Calculated properties

Compound & Symmetry & Case & Method & Remark & Nearest-neighbour Cu–Se distance, charge state +1 [Å] & Cu displacement from the ideal lattice site, charge state +1 [Å] & Nearest-neighbour Cu–Se distance, charge state 0 [Å] & Cu displacement from the ideal lattice site, charge state 0 [Å] & Nearest-neighbour Cu–Se distance, charge state -1 [Å] & Cu displacement from the ideal lattice site, charge state -1 [Å] \\
\hline
Mg1 Se2 Zn1 & P4̄m2, No. 115 & Zn-site Cu, an ordered alloy & DD-RSH-CAM & this charge state isn't settled & 2.40 & 0.10 & 2.44 & 0.01 & 2.47 & 0.01 \\